Simulation summary

Within DFT-LDA, trigonal CdGeTeO6 (space group P312) is found to have a ⟨ε_∞⟩ of 4.108, a mean long-wavelength refractive index of 2.027 and an optical anisotropy Δn (n_e − n_o) of -0.140.
Within r2SCAN meta-GGA, rhombohedral Ga3BP4 (space group R3m) (uniaxially strained by +1% along [0001]) (remark: doubtful) is found to have a ⟨ε_∞⟩ of 9.610 and a mean long-wavelength refractive index of 3.100.
monoclinic BeZnCdS2Se (space group P21) was studied in DFT (PBEsol), where its ⟨ε_∞⟩ equals 6.396 and its mean long-wavelength refractive index equals 2.529.
trigonal Rb6OTe2 (space group P-3m1) was studied in DFT (PBEsol), where its ⟨ε_∞⟩ equals 4.219 and its mean long-wavelength refractive index equals 2.054.
Within DFT (PBEsol), tetragonal Cu2GaAlS4 (space group I-42m) (remark: doubtful) is found to have a ⟨ε_∞⟩ of 7.702 and a mean long-wavelength refractive index of 2.775.
Within r2SCAN meta-GGA, triclinic HgGaAlTe2SSe (space group P1) (remark: doubtful) is found to have a ⟨ε_∞⟩ of 7.771 and a mean long-wavelength refractive index of 2.788.
monoclinic Ag2CdSiSe2Te2 (space group C2) was studied in r2SCAN meta-GGA (remark: doubtful), where its ⟨ε_∞⟩ equals 8.236 and its mean long-wavelength refractive index equals 2.870.
Rb2NaAlH6 (space group Fm-3m) was studied in r2SCAN meta-GGA, where its ⟨ε_∞⟩ equals 3.123, its mean long-wavelength refractive index equals 1.767 and its optical anisotropy Δn (n_e − n_o) equals 0.000.